compound; space group; system; functional; remark; enthalpy of formation [eV atom⁻¹]
Ga4Se3S3; P1; -; GGA-PBE; -; -0.62
orthorhombic TiNiGe; Pnma; -; GGA-PBE; doubtful: it includes the strain energy of another functional's geometry; -0.63
monoclinic MgAg2; C2/m; -; GGA-PBE; -; -0.14
orthorhombic ordered Sn0.5Si0.5; Pmma; -; GGA-PBEsol; doubtful: it includes the strain energy of another functional's geometry; 0.15
TiCoNi2Al2; Amm2; -; DFT-LDA; doubtful: it includes the strain energy of another functional's geometry; -0.61
monoclinic MoSeTe; P21/m; 2D sheet, layer number N = 1; DFT-LDA; doubtful: it includes the strain energy of another functional's geometry; -0.39
Fe2SbAsS2; P-1; -; SCAN; doubtful: it includes the strain energy of another functional's geometry; -0.36
ThCr2Si2-type BaRu2As2; I4/mmm; -; DFT-LDA; doubtful: it includes the strain energy of another functional's geometry; -0.70
triclinic ordered Sn3Mg0.5Zn0.5O4; P1; -; r²SCAN; -; -1.48
hexagonal Li2SO; P63mc; -; PBE+D3(BJ); -; -1.23
monoclinic ordered Cd0.75Hg0.25Se0.75S0.25; Pm; -; GGA-PBE; -; -0.53
rhombohedral YSc2AlO6; R3; -; r²SCAN+rVV10; -; -3.68
hexagonal Sc2Al; P63/mmc; -; GGA-PBE; -; -0.35
monoclinic SnHf3O8; C2/m; -; SevenNet-l3i5 (machine-learned potential); -; -3.05
In4AlP2As3; R3m; -; PBE+D3(BJ); doubtful: it includes the strain energy of another functional's geometry; -0.22
trigonal SnO2; P-3m1; 2D sheet, layer number N = 1; SevenNet-l3i5+D3(BJ) (machine-learned potential); -; -1.50